{"formula": "Au₃La₃Sb₄", "sg": "No. 220", "xc": "r2SCAN+rVV10", "Au quadrupolar coupling magnitude [MHz]": 35.0, "highest NQR transition frequency for Au [MHz]": 17.5}
{"formula": "NiCo₂YB", "sg": "No. 123", "xc": "r2SCAN + SOC", "MAE/V [MJ/m³]": 0.089, "magnetocrystalline energy [meV per magnetic atom]": 0.018}
{"formula": "IrSi₃P₃", "sg": "No. 4", "xc": "HSE06 + SOC", "number density of carriers of each sign without doping at 900 K [cm^-3]": 1.1e+15}
{"formula": "Bi₄GeSe₇", "sg": "No. 164", "case": "negative charge carriers (e⁻)", "xc": "HSE06 + SOC", "maximum power factor per unit relaxation time (PF/τ) at room temperature [×10¹⁰ W/(m K² s)]": 1.7, "maximum power factor per unit relaxation time (PF/τ) at 600 K [×10¹⁰ W/(m K² s)]": 4.5, "maximum power factor per unit relaxation time (PF/τ) at 900 K [×10¹⁰ W/(m K² s)]": 11}
{"formula": "La2NbPt3Ge4", "sg": "P-4m2", "xc": "r2SCAN", "Nb quadrupolar coupling magnitude [MHz]": 3.99, "highest NQR transition frequency for Nb [MHz]": 0.665}
{"formula": "AgBiS₂ (silver bismuth sulphide)", "sg": "No. 166", "case": "hydrogen in an interstitial position (Hᵢ)", "xc": "HSE06", "(+/-) level relative to the valence band maximum [eV]": 0.92, "(+/-) level's depth below the conduction band minimum [eV]": 0.18}
{"formula": "Ni₆MnZr", "sg": "No. 123", "xc": "r2SCAN + SOC", "MAE/V [MJ/m³]": -0.15, "magnetocrystalline energy [meV per magnetic atom]": -0.046}
{"formula": "Mg3IrAl3Si2", "sg": "P-62m", "xc": "r2SCAN", "electric field gradient V_zz at Ir [×10²¹ V/m²]": 7.76, "quadrupole asymmetry parameter for iridium": 0.00}
{"formula": "LiPuNS", "sg": "R-3m", "xc": "r2SCAN", "N quadrupolar coupling magnitude [MHz]": 0.307, "highest NQR transition frequency for N [MHz]": 0.255, "electric field gradient V_zz at S [×10²¹ V/m²]": 2.44, "quadrupole asymmetry parameter for sulfur": 0.24, "S quadrupolar coupling magnitude [MHz]": 4.09, "highest NQR transition frequency for S [MHz]": 2.07}
{"formula": "AlMoHf", "sg": "No. 74", "xc": "r2SCAN", "average Mo Bader charge [e]": -2.00, "average Al Bader charge [e]": 0.76}
{"formula": "SnMn₂S₄", "sg": "No. 65", "xc": "r2SCAN + SOC", "orbital magnetic moment of manganese with spins along the b axis [μ_B]": 0.006, "manganese orbital moment m_orb for S ∥ c [μ_B]": 0.005}
{"formula": "Au₂Se₄O₁₁", "sg": "No. 15", "case": "gold self-interstitial (Auᵢ), in equilibrium with the phases into which the crystal would decompose", "xc": "r2SCAN with HSE06 band edges", "remark": "further charges may be stable", "formation energy (charge +1, Fermi level at VBM) [eV]": -0.09}
{"formula": "YLuO₃/Sr₀.₅Pb₀.₅Zr₀.₅Ge₀.₅O₃ heterojunction, coherently strained to (001)-oriented YLuO₃", "xc": "a dielectric-dependent hybrid + SOC", "remark": "the hole barrier from the first layer into the second missed its lab check", "VBO (first layer relative to the second layer) [eV]": 0.037}
{"formula": "CuO₂F₂", "sg": "No. 12", "xc": "r2SCAN+rVV10", "quadrupole asymmetry parameter for copper": 0.15, "quadrupole asymmetry parameter for oxygen": 0.02}
{"formula": "NbAuSe₂", "sg": "No. 194", "xc": "r2SCAN", "electric field gradient V_zz at Au [×10²¹ V/m²]": -35.3, "quadrupole asymmetry parameter for gold": 0.00, "Au quadrupolar coupling magnitude [MHz]": 467, "highest NQR transition frequency for Au [MHz]": 234}
{"formula": "SnPtSe", "sg": "No. 29", "case": "nitrogen-for-selenium substitution (N_Se)", "xc": "HSE06", "(0/-) level relative to the valence band maximum [eV]": 0.46, "(0/-) level's depth below the conduction band minimum [eV]": 0.19}
{"formula": "Hf₂GeN", "sg": "No. 194", "xc": "r2SCAN", "lowest plasmon frequency [eV]": 17.19}
{"formula": "Ta₂AuSe₆", "sg": "No. 12", "case": "197Au Mössbauer parameters", "xc": "r2SCAN+rVV10", "Au quadrupole splitting [mm/s]": 1.60, "electric field gradient V_zz at Au [×10²¹ V/m²]": 15.0, "quadrupole asymmetry parameter for gold": 0.21}
{"formula": "RuAcRa₂O₆", "sg": "No. 12", "xc": "r2SCAN + SOC", "MAE/V [MJ/m³]": 0.014, "magnetocrystalline energy [meV per magnetic atom]": 0.014}
{"formula": "BaCaAu2P2", "sg": "P-3m1", "case": "197Au Mössbauer spectrum", "xc": "r2SCAN", "Au quadrupole splitting [mm/s]": 5.65, "electric field gradient V_zz at Au [×10²¹ V/m²]": 53.2, "quadrupole asymmetry parameter for gold": 0.00}
{"formula": "tetragonal NbP(001) with a hexagonal ThIr₅(10-10) overlayer", "xc": "r2SCAN+rVV10", "remark": "the work of separation and contact potential missed their lab checks", "ideal work of separation (W_sep) [J m⁻²]": 3.35, "Φ(film) − Φ(substrate) [eV]": 0.96}
{"formula": "NiSrN", "sg": "No. 131", "xc": "HSE06", "theoretical energy band gap [eV]": 0.19}
{"formula": "PtIrWV", "sg": "No. 47", "case": "193Ir Mössbauer parameters", "xc": "r2SCAN", "Ir quadrupole splitting [mm/s]": -1.22, "electric field gradient V_zz at Ir [×10²¹ V/m²]": -7.84, "quadrupole asymmetry parameter for iridium": 0.20}
{"formula": "melt-quenched amorphous SiO₂-La₂O₃-Al₂O₃ (23.9 mol% La₂O₃ and 16.9 mol% Al₂O₃, balance SiO₂)", "xc": "r2SCAN+U with HSE06's shift", "remark": "a learned potential made the glass", "theoretical Tauc gap energy E_T [eV]": 6.135, "refractive index at 633 nm": 1.742}
{"formula": "AuRh₂Y₅", "sg": "No. 140", "case": "197Au Mössbauer parameters", "xc": "r2SCAN", "Au quadrupole splitting [mm/s]": -0.04, "electric field gradient V_zz at Au [×10²¹ V/m²]": -0.40, "quadrupole asymmetry parameter for gold": 0.00}
{"formula": "AuTm", "sg": "No. 63", "case": "197Au Mössbauer parameters", "xc": "r2SCAN", "Au quadrupole splitting [mm/s]": 2.38, "electric field gradient V_zz at Au [×10²¹ V/m²]": 22.3, "quadrupole asymmetry parameter for gold": 0.15}
{"formula": "RhV", "sg": "No. 65", "xc": "r2SCAN", "remark": "The state that began with all its spins parallel has lost its moments, and lies 3.9 meV per spin above this order in r2SCAN, which is far less than parallel spins do in the model. So its spins don't follow the model, and none of these values can be relied on", "Weiss constant θ [K]": -388}
{"formula": "Sr2ScIrO6", "sg": "C2/m", "xc": "r2SCAN", "electric field gradient V_zz at Ir [×10²¹ V/m²]": -1.50, "quadrupole asymmetry parameter for iridium": 0.62, "Ir quadrupolar coupling magnitude [MHz]": 29.6, "highest NQR transition frequency for Ir [MHz]": 15.7}
{"formula": "AuNiLa₂C", "sg": "No. 123", "xc": "r2SCAN", "electric field gradient V_zz at Au [×10²¹ V/m²]": -4.64, "quadrupole asymmetry parameter for gold": 0.00, "Au quadrupolar coupling magnitude [MHz]": 61.4, "highest NQR transition frequency for Au [MHz]": 30.7}
{"formula": "Au₂Ca₃Si₃", "sg": "No. 63", "case": "197Au Mössbauer parameters", "xc": "r2SCAN", "Au quadrupole splitting [mm/s]": 5.40, "electric field gradient V_zz at Au [×10²¹ V/m²]": 50.8, "quadrupole asymmetry parameter for gold": 0.09}
{"formula": "Bi₄GeTe₇", "sg": "No. 164", "case": "holes", "xc": "r2SCAN + SOC", "remark": "The undoped crystal's own electrons and holes change the coefficient by 10 μV/K or more up to 10¹⁹ per cm³ at 300 K, up to 10²⁰ at 600 K and up to 10²⁰ at 900 K, and the second set's often at heavier doping and lower temperature too. Those values hang on the gap, and on giving electrons and holes the same relaxation time. r2SCAN can close a real gap. HSE06 gives these bands a gap of 0.01 eV", "Seebeck coefficient S at T = 600 K and doping concentration 1e+18 cm⁻³ [uV/K]": 34}
{"formula": "bilayer Ag₂IF(H₂O)", "xc": "r2SCAN+rVV10", "remark": "this method failed a lab check: normal stiffness", "normal stiffness K_n [GPa/nm]": 84.6}